Calculated properties

C-segregated Σ5(210) boundary in Cu (interstitial position 1) by r2SCAN (our DFT code, on a learned potential's structure, mesh ang: 32) → segregation energy per defect -0.8 eV
O/Pt(111) at +2% strain after exposure to 1000 L of O$_2$ at 280 K by kinetic Monte Carlo on r2SCAN (VASP) → oxygen coverage 0.24 ML
amorphous Ti$_{0.50}$Si$_{0.50}$ contact on Si (sample 6) with As at void site 3 of the film, next to 2 Ti and 6 Si atoms by a tunnelling model on HSE06+SOC → log10 of the contact resistivity in Ω cm² -9.10
P-doped Si$_{0.5}$Ge$_{0.5}$/a-Ti$_{0.50}$(Si,Ge)0.50 junction (wide sample 4, dopant on Si site 3 in layer 5, 4 neighboring Si) by r2SCAN (VASP, unrelaxed) → segregation energy from the bulk -0.48 eV, shift of the electron barrier -0.347 eV